Compound	Symmetry	System	Theory	Remark	Work function [eV]
TaS2	-	sheet	DFT-LDA	-	5.40
VMn	Pm-3m	(110) surface, 8.1 Å film	DFT (PBEsol)	doubtful	4.83
SnTiSe4	-	In substituting for Sn in a sheet, 25% In	rSCAN	-	6.04
HfTaSe$_2$Te$_2$	#6	2D slab, number of layers: 2	rVV10	doubtful	4.80
CuAsS	-	(001) slab, approximately 11 Å thick, with Ag on the outermost As sites	DFT (PBEsol)	-	4.51
MgIn	#123	(110) slab, 18.3-Å-thick slab	DFT (PBEsol)	-	3.96
PtSeTe	#156	2D slab, number of layers: 2	rev-vdW-DF2	doubtful	5.33
WMoS$_4$	-	tungsten-site gallium (Ga$_{W}$) in a sheet, 16.7% Ga doping	DFT (PBE)	-	5.50